slab model of the tetragonal HfO₂ (110) surface (P42/nmc, free-standing, 2 cation layers), Miller indices referred to a 3.6 × 3.6 × 5.2 Å cell, 2 H₂O adsorbed per 26 Å² surface cell on each side
functional: r2SCAN on r2SCAN+rVV10 geometries
remark: the same calculation in r2SCAN+rVV10 missed its lab check
E_surf (mean of both faces, relative to the crystal and free H2O at 0 K): -0.27 J m⁻²